vdW-DF-cx run on hexagonal LiBa2AgP2 in No. 187 finished: harmonic average of the effective mass of holes over crystal directions = 0.160 mₑ
optB88-vdW run on hexagonal AgCu in No. 194 finished: D(E) averaged from about 0.2 eV below to about 0.2 eV above EF = 0.272 states/eV per atom, average band velocity magnitude at EF = 8.509 10⁵ m/s
HSE06 hybrid DFT run on Ag2BiSbSe4 in P2/m finished: volume per atom = 24.4 Å3/atom
MS-PBEl run on Ti2RhPtIn2 in P-6m2 finished: volume per atom = 16.9 Å3/atom